{"formula": "rhombohedral HfZr₃CN₃", "sg": "No. 160", "case": "S incorporated on the N sublattice (site 2 of 3), 1/12 substitution", "xc": "r²SCAN", "density of states within about 0.4 eV of the Fermi level [states/eV per atom]": 0.255}